DFT results

fluorite calcium fluoride, Sc_Ca by r2SCAN with HSE06 band edges (remark: less sure for a partly filled d or f shell; the host's gap may be too narrow; this method missed its lab check) → donor level (+/0) above Ev 7.59 eV, donor level (+/0) below Ec 1.85 eV
amorphous InGaZnO₄ (quenching rate = 270 K/ps) with one O atom replaced by N, O site, d(O–Zn) = 2.00, 2.00 Å, d(O–In) = 2.09 Å and d(O–Ga) = 2.26 Å in the defect-free cell by r2SCAN meta-GGA (remark: a learned potential made the glass; not checked against measurements, and a related check on crystals missed; one site in one model; includes a lasting rearrangement of the glass) → transition level (+/−) above Ev 0.88 eV
periclase (magnesium oxide), Niᵢ by HSE06 hybrid DFT (remark: a lower state may be missing; less sure for a partly filled d or f shell; a charge may not be stable; the carriers may be the host's own; the host's gap may be too narrow; this method missed its lab check) → triple donor level (3+/2+) above Ev 0.05 eV, triple donor level (3+/2+) below Ec 6.49 eV
W-substitutional Au in freestanding ML 2H-WSe₂ by dielectric-dependent range-separated hybrid r2SCAN (remark: a charge is only barely stable; such values missed their lab check) → double acceptor level (−/2−) above Ev 2.50 eV, double acceptor level (−/2−) below Ec 0.07 eV, (-1/-2) charge transition level relative to the vacuum level -3.26 eV
wurtzite gallium nitride, (V_Ga + Mn_Ga) complex, total spin moment of 5 μB in the 0 charge state and 4 μB in the -1 charge state by HISS (remark: the spin is unsure; this method missed its lab check) → acceptor level (0/−) above Ev 1.85 eV, acceptor level (0/−) below Ec 2.20 eV
C-type scandium oxide, Cuᵢ by G0W0 from r2SCAN + r2SCAN relaxation energies (remark: a lower state may be missing; less sure for a partly filled d or f shell; the host's gap may be too narrow; not converged with the cell's size; not checked against measurements) → double donor level (2+/+) above Ev 2.04 eV
Mo-substitutional Nb in freestanding ML 2H-MoTe₂ by r2SCAN+rVV10 (remark: such values missed their lab check) → acceptor level (0/−) above Ev 0.36 eV, acceptor level (0/−) below Ec 0.81 eV, (0/-1) charge transition level relative to the vacuum level -4.71 eV
zinc-blende gallium phosphide (F4̄3m), B_P by HSE06 hybrid DFT (remark: may be too deep) → acceptor level (0/−) above Ev 0.25 eV, acceptor level (0/−) below Ec 2.01 eV, double acceptor level (−/2−) above Ev 0.65 eV, double acceptor level (−/2−) below Ec 1.61 eV